Calculated properties

| crystal | symmetry | system | theory | total magnetic moment per atom [μ_B/atom] |
|---|---|---|---|---|
| BaFeGeO₆ | P312 | with the lattice vectors of BaRuGeO₆ | TASK | 0.22 |